Y8GeTe4S3 (space group R-3m, no. 166)
functional: r²SCAN+rVV10
DOS at the Fermi level: 0.41 per eV per atom

kanonaite (MnAlSiO5)
functional: r²SCAN+U
hole effective mass along [010]: 1.9 mₑ
mh* (∥ a): 1.9 mₑ
hole mass parallel to the c-axis: 6.0 mₑ